Task: estimate the r2SCAN meta-GGA result for ScNbNi2Sn2 in R3m, No. 160 (remark: signs depend on the cell's orientation).
Answer: linear electro-optic coefficient r33 -2.30 pm/V, linear electro-optic coefficient r22 -0.53 pm/V, linear electro-optic coefficient r13 0.48 pm/V and linear electro-optic coefficient r51 0.36 pm/V

Q: What does r2SCAN+U give for Fe3TiO6 in P1, No. 1?
A: The average on-site harmonic force constant for iron is 209 N/m, the average on-site harmonic force constant for titanium is 326 N/m and the average on-site harmonic force constant for oxygen is 193 N/m.

Q: What does HSE06 + spin-orbit coupling give for electrons in Mg2TeS in R3m?
A: The Seebeck coefficient at room temperature and a carrier concentration of 1e+18 cm⁻³ is -317 μV/K, the Seebeck coefficient at room temperature and a carrier concentration of 1e+19 cm⁻³ is -138 μV/K and the Seebeck coefficient at room temperature and a carrier concentration of 1e+20 cm⁻³ is -37 μV/K.

Task: estimate the r2SCAN + spin-orbit coupling result for valence-band holes in trirutile-type lithium hexafluorogermanate.
Answer: Seebeck coefficient at room temperature and a carrier concentration of 1e+18 cm⁻³ 658 μV/K, Seebeck coefficient at room temperature and a carrier concentration of 1e+19 cm⁻³ 460 μV/K, Seebeck coefficient at room temperature and a carrier concentration of 1e+20 cm⁻³ 266 μV/K and Seebeck coefficient at room temperature and a carrier concentration of 1e+21 cm⁻³ 101 μV/K